When a Co substitutional on Si (CoSi) in ordered Si0.5Ge0.25Sn0.25 [Fmm2] (sublattice concentration 1/16) is calculated with r²SCAN+rVV10 (remark: doubtful), the substitutional energy is 1.31 eV.
We ran PBEsol on CrNi5 [P4/mmm] and found that its lattice constant a is 2.440 angstrom, its unit-cell parameter c is 10.54 angstrom, its ρ is 9.142 g/cm^3, its average nearest-neighbor distance is 2.440 angstrom and its minimum nearest-neighbour distance is 2.440 angstrom.